Computed values

DFT-r2SCAN run on MoSi2 (I4/mmm), free-standing 2.94 nm thick (110) film, 13 atomic layers, with 5.6 F atoms/nm² adsorbed in an ordered layer on the top face, 300 K, current along [1-1-1], by projection on atomic spheres finished: share of the ballistic conductance (layer 12 from the top, Mo/Si) = 5.6 %, share of the ballistic conductance (layer 13 from the top, Mo/Si) = 28.7 %
DFT-r2SCAN run on Ta2N (P-3m1), free-standing 1.17 nm thick (01-11) film, 15 atomic layers, both faces Ta-terminated and cut 0.18 Å above the next N layer, 300 K, current along [2-1-10], by projection on atomic spheres finished: share of the ballistic conductance (layer 1 from the top, Ta) = 9.9 %, share of the ballistic conductance (layer 2 from the top, N) = 1.1 %, share of the ballistic conductance (layer 3 from the top, Ta) = 7.5 %, share of the ballistic conductance (layer 4 from the top, Ta) = 11.9 %, share of the ballistic conductance (layer 5 from the top, N) = 1.2 %, share of the ballistic conductance (layer 6 from the top, Ta) = 9.0 %
DFT-r2SCAN run on NbAs (I41md), free-standing 2.95 nm thick (001) film, 20 atomic layers, unlike faces with the top one Nb-terminated, with 8.3 O atoms/nm² adsorbed in an ordered layer on the top face, 300 K, current along the less conductive in-plane <100> axis, by projection on atomic spheres finished: share of the ballistic conductance (layer 18 from the top, As) = 1.7 %, share of the ballistic conductance (layer 19 from the top, Nb) = 10.3 %, share of the ballistic conductance (layer 20 from the top, As) = 9.4 %
DFT-r2SCAN run on Ag (Fm-3m), free-standing 1.19 nm thick (111) film, 5 atomic layers, with 6.9 F atoms/nm² adsorbed in an ordered layer on the top face, 300 K, current along [10-1], by projection on atomic spheres finished: share of the ballistic conductance (on the adsorbed F) = 3.1 %, share of the ballistic conductance (layer 1 from the top) = 14.5 %, share of the ballistic conductance (layer 2 from the top) = 19.7 %, share of the ballistic conductance (layer 3 from the top) = 21.2 %, share of the ballistic conductance (layer 4 from the top) = 21.1 %, share of the ballistic conductance (layer 5 from the top) = 20.4 %